Computed values

We ran r²SCAN+rVV10 on the reaction Zr-O + H2 → Zr-H + H-O of one molecule with one Zr-O bond in amorphous phase of Zr2Al2O7 (at one 2.17 Å bond picked as typical, with the attacked Zr bonded to 7 O, and the leaving O to 1 Al and 2 Zr at angles of 97° and 107° to the bond, in the product) (remark: a learned potential made the glass; other bonds change too; the attacked bond doesn't fully break) and found that its net charge on the attacked Zr by Bader partitioning is 2.58 e, its Bader charge of the leaving oxygen is -1.42 e, its net Bader charge on the reacting molecule's attacking H is -0.61 e and its net Bader charge on the transferring H is 0.64 e.